Relaxed structures from a DFT study of a free-standing 1.15 nm diameter [2-1-10] nanowire of Ta2N (P-3m1); 24 atoms per repeat

They can include metastable forms, forms that only their symmetry keeps from distorting, and reference structures, such as a clean host or a free molecule. Many lattices were held, and may come from another functional.

A wire (8 N and 16 Ta atoms), relaxed in PBEsol:
24
Lattice="3.0754 0 0 0 22.3 0 0 -11.15 19.3124" pbc="T F F"
Ta 1.538 5.572 5.856
Ta 0 8.162 5.871
Ta 0 2.994 6.039
N 1.538 1.857 7.007
N 0 9.804 6.973
N 0 4.778 7.101
N 1.538 7.387 7.086
Ta 1.538 9.273 8.167
Ta 0 1.257 8.337
Ta 1.538 3.846 8.258
Ta 0 6.526 8.291
Ta 1.538 0.372 10.613
Ta 0 2.932 10.603
Ta 1.538 5.567 10.643
Ta 0 8.182 10.633
Ta 1.538 10.63 10.667
N 1.538 2.078 11.825
N 0 4.697 11.856
N 1.538 7.278 11.872
N 0 10.135 11.953
Ta 0 1.259 12.939
Ta 1.538 8.995 12.926
Ta 1.538 3.834 13.087
Ta 0 6.384 13.143

A wire (8 N and 16 Ta atoms), relaxed in r2SCAN:
24
Lattice="3.0754 0 0 0 22.3 0 0 -11.15 19.3124" pbc="T F F"
Ta 1.538 5.567 5.778
Ta 0 8.183 5.805
Ta 0 2.994 6.01
N 3.074 9.804 6.923
N 1.538 1.832 6.98
N 0 4.811 7.071
N 1.537 7.396 7.055
Ta 1.538 3.856 8.228
Ta 1.537 9.318 8.154
Ta 0 1.248 8.341
Ta 3.075 6.55 8.283
Ta 1.538 0.366 10.629
Ta 0 2.933 10.586
Ta 1.538 5.568 10.624
Ta 0 8.176 10.619
Ta 1.539 10.611 10.678
N 1.538 2.086 11.849
N 0 4.696 11.878
N 1.538 7.255 11.892
N 0.001 10.114 11.99
Ta 0 1.296 13.005
Ta 1.538 8.952 12.965
Ta 1.538 3.84 13.171
Ta 0 6.346 13.235

A wire (8 N and 16 Ta atoms, net moment 0.2 μB), relaxed in r2SCAN:
24
Lattice="3.0754 0 0 0 22.3 0 0 -11.15 19.3124" pbc="T F F"
Ta 1.537 5.58 5.803
Ta 3.075 8.194 5.794
Ta 3.075 2.99 6.011
N 1.537 1.824 6.978
N 3.074 9.835 6.967
N 3.075 4.81 7.075
N 1.537 7.414 7.057
Ta 1.537 9.309 8.142
Ta 1.537 3.865 8.232
Ta 3.075 1.258 8.33
Ta 3.075 6.554 8.284
Ta 0 2.893 10.601
Ta 1.537 5.55 10.608
Ta 0 8.173 10.624
Ta 1.537 0.321 10.653
Ta 1.54 10.646 10.69
N 1.537 2.069 11.862
N 0 4.682 11.859
N 1.538 7.251 11.866
N 0.002 10.127 11.994
Ta 1.539 8.965 12.95
Ta 0 1.266 13.026
Ta 1.538 3.852 13.148
Ta 0.001 6.37 13.194
